Compound	System	Method	Remark	Vertical level above valence band of 4H-SiC (charge 0 to -1) [eV]	Relaxation energy after the vertical transition (charge 0 to -1) [eV]	Vertical level above valence band of 4H-SiC (charge -1 to 0) [eV]	Relaxation energy after the vertical transition (charge -1 to 0) [eV]	Mass-weighted displacement ΔQ between the charge states (0/-1) [amu^½ Å]
near-interface Si vacancy at nitrided SiO2 on the polar faces of 4H-SiC	1.3 Å into the 4H-SiC from interface 2, the C face, (000-1), of 4H-SiC against nitrided SiO2, at a site bonded to 2 C + 2 N	DFT-HSE06	one site in one model; includes a wider rearrangement of the stack; this method missed its lab check	2.88	0.68	1.49	0.71	1.3